First-principles data

formula & space group & system & method & remark & result \\
\hline
Hf2GeSiTe2 & P-4m2 & - & PBE & doubtful: it relaxed to a cell whose proportions differ from the given one's by over 8% & volume 23.3 Å^3/atom \\
KLaO₆Zr₂ & No. 121 & biaxially strained by -3.6% in the (001) plane & r2SCAN & - & lattice parameter a 5.539 Å; cell length c 8.652 Å; crystal density 5.710 g/cm^3; mean nearest-neighbor separation 2.176 Å; minimum first-shell distance around K 2.770 Å; longest K–neighbour distance in the first coordination sphere 3.514 Å \\